CuAu [P4/mmm] (cell parameters taken from NiCu) was studied in DFT (PBEsol), where its average DOS within approximately ±0.2 eV of the Fermi level equals 0.206 states/eV per atom, its average electron speed at the Fermi level equals 12.19 10⁵ m/s, its free-carrier plasma energy averaged over all directions equals 9.092 eV, its in-plane Drude plasma frequency equals 8.655 eV, its bare c-axis plasma frequency ω$_{p}$,c equals 9.909 eV and its ρ$_{0λ}$ averaged over transport directions equals 7.843 10⁻¹⁶ Ω m².